[HSE06 with spin-orbit coupling where it matters, averaged at 300 K, over all directions] ZrTeSe2 (Pnma, orthorhombic), carriers: both: mean hole mass in HSE06 = 0.51 mₑ
[HSE06 with spin-orbit coupling where it matters, averaged at 300 K] HgAl2Te4 (mercury aluminum telluride) (I-4, tetragonal), carriers: both: mean hole mass in HSE06 = 0.50 mₑ
[HSE06 with spin-orbit coupling where it matters, averaged at 300 K, over all directions] beryllium phosphide (Ibam, orthorhombic): mean hole mass in HSE06 = 0.27 mₑ
[HSE06 with spin-orbit coupling where it matters, averaged at 300 K, over all directions] ZrNH (Pnma, orthorhombic): mean hole mass in HSE06 = 0.32 mₑ